First-principles data

crystal, symmetry, system, functional, result
CaAl2SnO6, R32, under 15 GPa, r²SCAN, lattice parameter along the a axis 5.103 Å; c 12.39 Å; density 5.504 g/cm³; average nearest-neighbour interatomic distance 1.896 Å; shortest Ca–neighbor distance in the first coordination shell 2.192 Å; d_max from Ca to its first coordination shell 2.192 Å
MgCd3Zn2Te6, P3m1, -1% (0001) biaxial strain, GGA-PBEsol, lattice parameter along the a axis 4.428 Å; c 22.32 Å; density 5.513 g/cm³; average nearest-neighbour interatomic distance 2.716 Å; shortest Cd–neighbor distance in the first coordination shell 2.772 Å; d_max from Cd to its first coordination shell 2.795 Å